Calculated properties

- PbH3Br (Cmc2_1, No. 36), pressurized to 5 GPa: PET-OMat-S+D3(BJ) (machine-learned potential) volume 15 Å³/atom
- CdAlSbSe (R3m, No. 160): r²SCAN harmonic mean of the directional hole effective masses 0.209 m_0, modulus of rigidity (Hill average) 23.89 GPa, Young's modulus (Voigt–Reuss–Hill average) 62.31 GPa, elastic stiffness c11 89.01 GPa, elastic stiffness c12 35.26 GPa
- Hf2Co6B (Fm-3m), +0.75% biaxial strain in the (001) plane: MACE-MPA-0 (machine-learned potential) total energy per atom referenced to zero strain 1.101 meV per atom, avg. in-plane stress (+ = tension) 1.923 GPa
- ScInAl2N4 (P3m1): GGA-PBEsol ΔEf -1.1 eV/atom